Computed values

## O_i point defect near the interface of a-HfO2 on a-InGa3Zn2O8, 3.4 Å into amorphous HfO2 from interface 2, bonded to 2 Hf + 1 O at charge +2 and to 3 Hf at charge -2, EF at the VBM of amorphous InGa3Zn2O8, relative to O2 molecules
HSE06 results
remark: one site in one model; not converged with the cell's size; not checked against measurements
E_form(q = +2): -1.22 eV

## a-In2O3 with interstitial O, site where the defect resides as a peroxide in charge state 0, first O coordinated by In (2.16, 2.22 Å), second O by In (2.11, 2.33, 2.53 Å), Fermi level at the conduction band minimum, relative to ½O2
r2SCAN results
remark: a learned potential made the glass; not checked against measurements, and a related check on crystals missed; one site in one model
E_form, charge state -2: -0.48 eV